Cu2Zn2Al4Te9 (space group No. 1) / HISS / calculated bandgap energy Eg from HISS: 2.54 eV / calculated difference between the lowest direct and fundamental band gaps (E_dir − Eg) in HISS: 0.14 eV